DFT results

When HfTa4Ir5 [P4/mmm] is calculated with PET-OMat-S (machine-learned potential), the elastic stiffness coefficient c44 is 93.88 GPa, the Hill-averaged Poisson ratio is 0.345, the aggregate compressional wave velocity V_P is 4.384 km/s, the v_t (polycrystal) is 2.131 km/s and the θ_D from elastic constants is 280.7 K.

When rhombohedral Hf2S3 (11-20) [R-3, no. 148] (film thickness 9.1 Å) is calculated with DFT (PBEsol), the density of states within about 0.2 eV of the Fermi energy is 0.331 states/eV per atom.

When a neutral Ti vacancy (site 1 of 2) in Ti4C2PSe [P-6m2] (32-atom cell, from the pure elements) is calculated with r2SCAN meta-GGA, the formation enthalpy is 4.38 eV.

We ran BEEF-vdW on HfMn2Pt9 [P4/mmm] and found that its density of states within about 0.4 eV of the Fermi energy is 0.684 states/eV per atom, its DOS spin polarization near E_F is 22.61 % and its largest single-site spin moment (m_max) is 3.840 Bohr magnetons.

We ran GAM on rhombohedral TlO3Cl [R3m, no. 160] and found that its calculated electronic band gap is 4.53 eV.

When orthorhombic AuRuNb [Cmcm, no. 63] is calculated with vdW-DF (remark: doubtful: it includes the strain energy of another functional's geometry), the E_form is -0.10 eV/atom.

We ran DFT (PBEsol) on trigonal Al2LaGe2 (11-20) [P-3m1, no. 164] (film thickness 6.4 Å) and found that its γ_surf is 0.98 J/m2.

We ran OFR2 on Nb2RhCo [P4/mmm] and found that its density of states within about 0.2 eV of the Fermi energy is 0.937 states/eV per atom.

When Cd4HfSn3O12 [P-1] is calculated with r2SCAN meta-GGA, the mass per unit volume is 7.971 g/cc, the mean nearest-neighbour distance is 2.105 Å, the unit-cell parameter a is 5.492 Å, the b is 5.627 Å, the c-axis lattice parameter is 7.929 Å and the average distance from Sn to its 6 nearest neighbors is 2.072 Å.

When hexagonal MoZrHfN3 [P63mc, no. 186] is calculated with vdW-DF, the density of states within about 0.4 eV of the Fermi energy is 0.476 states/eV per atom.

When a 2D form of monoclinic Pt3Hf2S7Se3 [Cm, no. 8] (1 ML) is calculated with r2SCAN+D3(BJ), the average electron effective mass is 0.51 m0.

When a sheet of Ti2STe3 [Pm] (2 layers) is calculated with rVV10, the energy of cleavage is 0.43 J/m2.

When Mo3Re2S7Te3 [Cm] is calculated with DFT-LDA, the density of states within about 0.4 eV of the Fermi energy is 0.208 states/eV per atom.

We ran r2SCAN meta-GGA on orthorhombic Ag3Pd [Pmmn, no. 59] and found that its unit-cell parameter a is 4.702 Å, its b is 5.760 Å, its c-axis lattice parameter is 4.910 Å, its mass per unit volume is 10.74 g/cc, its mean nearest-neighbour distance is 2.830 Å and its shortest nearest-neighbor distance is 2.825 Å.

When a 2D form of monoclinic V2PtTe6 [C2/m, no. 12] (2-layer slab) is calculated with HLE17, the calculated electronic band gap is 0.00 eV.

When Ba2Sn3O8 [C2/m] is calculated with r2SCAN meta-GGA, the unit-cell parameter a is 12.63 Å, the b is 6.500 Å, the c-axis lattice parameter is 5.484 Å, the mass per unit volume is 5.960 g/cc, the mean nearest-neighbour distance is 2.147 Å and the ∠(a, c) of the conventional cell is 110.0 degrees.